r2SCAN+U run on Sc2MoO6 (P42/mnm) finished: O vacancy formation energy E_vac at the surface = 1.04 eV
r2SCAN+U run on Li3Ti2V3O10 (P-1, No. 2) finished: O vacancy formation energy E_vac at the surface = 4.89 eV
r2SCAN+U run on CaMnSi2O6 (C2/c) finished: O vacancy formation energy E_vac at the surface = 5.46 eV
r2SCAN+U with 3.5 eV on Fe run on Fe2WO6 (Pbcn, No. 60), element: O, u: Fe 3.5 finished: O vacancy formation energy E_vac at the surface = 2.26 eV
DFT-r2SCAN run on barium uranate (Pbcm, No. 57) finished: O vacancy formation energy E_vac at the surface = 3.22 eV
r2SCAN+U run on MgFeSiO4 (Pnma, No. 62) finished: O vacancy formation energy E_vac at the surface = 5.57 eV
r2SCAN+U run on Ba2VO4 (P21/c) finished: O vacancy formation energy E_vac at the surface = 5.46 eV
r2SCAN+U run on BaV6O11 (Cmcm, No. 63) finished: O vacancy formation energy E_vac at the surface = 3.79 eV
r2SCAN+U run on RaFe2(PO4)2 (P21/c) finished: O vacancy formation energy E_vac at the surface = 4.30 eV
DFT-r2SCAN run on ScWO4 (P-1, No. 2), element: O, face: (1 1 -1) finished: O vacancy formation energy E_vac at the surface = 4.48 eV
r2SCAN+U run on MnVO3 (P-1) finished: O vacancy formation energy E_vac at the surface = 4.68 eV
DFT-r2SCAN run on HfSnO4 (P2/c, No. 13), element: O finished: O vacancy formation energy E_vac at the surface = 2.35 eV
r2SCAN+U run on Ga2V4O9 (C2/c), element: O, face: (0 0 1) finished: O vacancy formation energy E_vac at the surface = 5.23 eV
DFT-r2SCAN run on magnesium tantalate (P4_2/mnm, No. 136) finished: O vacancy formation energy E_vac at the surface = 6.26 eV
r2SCAN+U run on spinel MnRh2O4, element: O, face: (1 0 0) finished: O vacancy formation energy E_vac at the surface = 2.92 eV
DFT-r2SCAN run on perovskite dysprosium chromite finished: O vacancy formation energy E_vac at the surface = 4.57 eV
DFT-r2SCAN run on CaV3O8 (C2/m, No. 12) finished: O vacancy formation energy E_vac at the surface = 1.79 eV
r2SCAN+U run on YIG (Ia-3d, No. 230), element: O, face: (1 1 0) finished: O vacancy formation energy E_vac at the surface = 1.13 eV
DFT-r2SCAN run on Sr5Nb4O15 (P-3c1, No. 165) finished: O vacancy formation energy E_vac at the surface = 5.37 eV
r2SCAN+U run on perovskite calcium titanate (Pnma, No. 62), element: O, face: (0 0 1) finished: O vacancy formation energy E_vac at the surface = 5.81 eV
r2SCAN+U run on SrV2O5 (Pmmn, No. 59) finished: O vacancy formation energy E_vac at the surface = 4.40 eV
DFT-r2SCAN run on LaMoBO6 (P2_1/c, No. 14) finished: O vacancy formation energy E_vac at the surface = 4.24 eV
r2SCAN+U run on Mn5V4O12 (C2/c, No. 15), element: O, face: (0 0 1) finished: O vacancy formation energy E_vac at the surface = 3.92 eV
DFT-r2SCAN run on beryllium aluminate (Pnma, No. 62) finished: O vacancy formation energy E_vac at the surface = 5.27 eV